Compound; Symmetry; Method; Result
LaRhIrGe2; I-4m2; r²SCAN; N(EF) including spin-orbit coupling 0.36 per eV per atom
Sr2Au4AlSn3; P-4m2; r²SCAN; N(EF) including spin-orbit coupling 0.37 per eV per atom
Co2AuSi4; R-3m; r²SCAN; N(EF) including spin-orbit coupling 0.37 per eV per atom
W2MoTe2Se2S2; P3m1; r2SCAN+rVV10; N(EF) including spin-orbit coupling 0.04 per eV per atom
CeSiI; P-3m1; r2SCAN+rVV10; N(EF) including spin-orbit coupling 0.41 per eV per atom
Na3MnPu2S6; C2/m; r²SCAN; N(EF) including spin-orbit coupling 0.54 per eV per atom
AuGeTe; P1; r2SCAN+rVV10; N(EF) including spin-orbit coupling 0.05 per eV per atom
HfPt6Sb; P4/mmm; r²SCAN; N(EF) including spin-orbit coupling 0.43 per eV per atom
Nb3V2W4; P-3m1; r²SCAN; "N(EF) including spin-orbit coupling 0.81 per eV per atom; spin-orbit-corrected cohesive energy E_coh 6.52 eV/atom"
Ca2Ir2Ga3Al; Cm; r²SCAN; N(EF) including spin-orbit coupling 0.47 per eV per atom
HfZrFeCu; F-43m; r²SCAN; "N(EF) including spin-orbit coupling 0.72 per eV per atom; spin-orbit-corrected cohesive energy E_coh 5.13 eV/atom"
Ta3GaC; Cmcm; r²SCAN; N(EF) including spin-orbit coupling 0.34 per eV per atom
Bi2AsSe; R-3m; r2SCAN+rVV10; N(EF) including spin-orbit coupling 0.44 per eV per atom
ZnIn2Po4; I-4; r2SCAN+rVV10; N(EF) including spin-orbit coupling 0.004 per eV per atom
NbPt5Al4; Pmmm; r²SCAN; "N(EF) including spin-orbit coupling 0.42 per eV per atom; spin-orbit-corrected cohesive energy E_coh 5.55 eV/atom"
Hf3Co4Ge2Si2; Immm; r²SCAN; N(EF) including spin-orbit coupling 0.41 per eV per atom